Computed values

We ran DD-RSH-CAM on In on Pb's site in galena (PbS) (Fm-3m) and found that its distance from the In atom to its nearest neighbour, S (charge +1) is 2.65 Å and its displacement of the In atom from the lattice site (charge +1) is 0.00 Å.